Computed values

* Ag6Zn6Sn [Immm]: DFT-r2SCAN bandgap calculated with spin–orbit coupling (SOC) 0.00 eV
* Sr2CaMoN4 [Pmn21]: DFT-r2SCAN VB1–VB2 splitting 0.10 eV
* Ag₂S [P4/nmm]: r2SCAN+rVV10 enthalpy of formation -0.07 eV/atom [lab value: Ag2S (α, orthorhombic, P21/c): formation enthalpy -32.6 kJ/mol (298 K)]
* InMgSc₆ [P4/mmm]: DFT-r2SCAN ħω_p 2.60 eV, Fermi velocity vF (rms) 2.68 ×10⁵ m/s, λ × ρ0 21.8 ×10⁻¹⁶ Ω m², smallest intraband plasma frequency 2.26 eV, largest principal value of ωp 2.75 eV, figure of merit ρλ along the optimal transport axis 19.3 ×10⁻¹⁶ Ω m²
* BaSrGa4O8 [P-31m]: DFT-r2SCAN effective hole mass parallel to the ab plane 4.1 m_0
* GaIrPdSnSr [P4/nmm], 193Ir Mössbauer spectroscopy: DFT-r2SCAN Ir isomer shift δ (vs. Ir metal) 0.50 mm/s
* Ge₃Pt₂Y₃ [Cmcm]: DFT-r2SCAN number of 4p electrons per germanium atom in filled states 3.1, normalized first moment of the occupied Ge 4p projected density of states about EF -3.16 eV
* In2S3 [Cc]: r2SCAN+rVV10 average Bader volume of In 18.9 Å3, average Bader volume of S 30.6 Å3
* Cl₈Li₂OsSr [P-1]: r2SCAN+rVV10 V/N 23.9 Å^3/atom
* YRh4Bi [F-43m]: DFT-r2SCAN number of 6p electrons per bismuth atom in filled states 2.9, normalized first moment of the occupied Bi 6p projected density of states about EF -4.42 eV
* LiCa2NpO6 [R3], 237Np Mössbauer spectrum: DFT-r2SCAN Np isomer shift δ (vs. NpAl₂) -85 mm/s, quadrupole coupling eQV_zz at the Np site 26.53 mm/s, principal EFG component Vzz at the Np site 13.6 ×10²¹ V/m², EFG asymmetry (Np) 0.00
* CuPb₂PuS₅ [Cmc2₁]: DFT-r2SCAN number of 5f electrons per plutonium atom in filled states 5.1, normalized first moment of the occupied Pu 5f projected density of states about EF -1.49 eV, number of 3p electrons per sulfur atom in filled states 4.6, normalized first moment of the occupied S 3p projected density of states about EF -2.43 eV